Computed values

Q: What does PBEsol give for Be2 Cd2 S3 Se1 (space group R3m, No. 160) (remark: without LO-TO splitting)?
A: The highest optical phonon frequency at Γ is 611 cm⁻¹.

Task: estimate the MACE-MPA-0 (machine-learned potential) result for La1 N1 Sc2 (space group R-3m, No. 166) (remark: without LO-TO splitting).
Answer: highest optical phonon frequency at Γ 376 cm⁻¹

Q: What does r²SCAN give for Be2 Hg1 S2 Se1 (space group R3m, No. 160) (remark: without LO-TO splitting)?
A: The highest optical phonon frequency at Γ is 597 cm⁻¹.

Task: estimate the r²SCAN result for Br4 Cs1 In2 Tl1 (space group P2/m, No. 10) (remark: without LO-TO splitting).
Answer: highest optical phonon frequency at Γ 98 cm⁻¹